Simulation summary

Formula  Symmetry  Case  Method  Remark  Result
Ca2GeS4  P2_1  neutral point defect V(Ca) (site 1 of 2), 28-atom cell  hybrid DFT (HSE06)  -  mean outward shift of the defect site's first shell of neighbours -0.015 Å; largest shift of a host atom 1.421 Å
SnSi4C  Imm2  neutral Sn vacancy, 30-atom cell  DFT (r2SCAN)  doubtful: the result may have an error that comes from the set-up or the analysis  mean outward shift of the defect site's first shell of neighbours 0.327 Å